r²SCAN run on Ag4In5Sr2 (space group Fmmm, No. 69) finished: lightness (L*) = 83, CIE a* = -1, color parameter b* = 1, CIELAB chroma C* = 2